Computed values

r2SCAN+rVV10 run on clean wurtzite ZnO(10-10), surface O atom (bonded to 3 Zn, and to Hf of the adsorbate; 1.1 Å below the adsorbate-free surface's top heavy atom; one of 2 alike) beside the adsorbed product of the step Hf(NMe2)3* → Hf(NMe2)2* + NMe2* (earlier: Hf(NMe2)4 dissociates at its bond to NMe2), coverage 0.75 per nm² (remark: the product may have lower forms) finished: shortest bond length O-Zn = 1.96 Å, longest bond length O-Zn = 2.10 Å, bond length O-Hf (to the adsorbate) = 2.03 Å